Calculated properties

Compound & Symmetry & System & Functional & Remark & Result \\
\hline
pyrite-type nickel disulphide & Pa-3 & (1 1 0)-oriented surface, 5.9 Å film & PET-OMat-S (machine-learned potential) & - & surface energy 0.5 J/m2 \\
LaOBiTe$_2$ & P4/nmm & (1 1 0)-oriented surface, 4.2 Å film & r²SCAN & doubtful: the cells may differ in a second way, such as a distortion that only some of them made, so their differences needn't come from the stated change & computed bandgap energy 0.9 eV \\
copper niobium selenide & P-42m & under -3% of biaxial strain in the (001) plane (on the ordered crystal's own axes) & GGA-PBEsol & - & cell length a 5.426 angstrom; unit cell dimension c 5.674 angstrom \\
yttrium monoaluminate & R32 & neutral yttrium monovacancy (V$_{Y}$), 40-atom cell & optB88-vdW & - & total magnetic moment per cell 2.999 Bohr magnetons; largest single-site spin moment (m$_{max}$) 0.355 Bohr magnetons \\